- Mg2ThN2 (space group P-3m1): r2SCAN meta-GGA E_form -0.9 eV atom⁻¹
- PaPd₃B (space group Pm-3m, #221), spin-unpolarized: r2SCAN meta-GGA V/N 16 Å3/atom
- Ru₅Ir₃B₄ (space group P-6m2, #187): r2SCAN meta-GGA E_form -0.2 eV atom⁻¹
- GeO₂ with the CAN topology at 320 K and 6 bar, Cl₂/N₂ mixture, 5% Cl₂: our DFT code (r²SCAN-D4) selectivity 504
- Na₃Y₈Ir₉ (space group P4/mmm, #123): r²SCAN+rVV10 magnetization M 0.0 μB per atom
- ⅔ CH3 + ⅓ I on Si(111) at −1.5% strain: DFT (PBEsol) energy of grafting -0.00909 eV per site
- layer of silicon 40 nm thick, doped with 6×10²⁰ cm⁻³ phosphorus on a substrate with 1×10¹⁸ cm⁻³ boron and annealed at 1150 °C for 0.001 s: r²SCAN solubility by mass action in a pair-diffusion simulation surface active concentration C_act 25.1 10¹⁹ cm⁻³
- cadmium-doped InSe containing 20 mol% GaSe, with a dopant concentration of 10^16.7 cm⁻³, grown at 325 °C and anion share 0.6: VASP (PBEsol with hybrid band edges) (remark: in holes, at the solubility limit) log10 of the doping limit per cubic centimeter 14.78
- La₂Au (space group Pnma, #62): r2SCAN meta-GGA magnetization M 0.0 μB per atom
- CsAs₄O₆F (space group P6/mmm, #191): vdW-DF3-opt2 E_form -1.5 eV atom⁻¹
- ScBe₃AlC₃ (space group R3m, #160): r2SCAN meta-GGA magnetization M 0.0 μB per atom
- Sr₂ThC₆ (space group P-1, #2), (11-3) slab: r²SCAN+rVV10 surface energy σ 0.7 J/m^2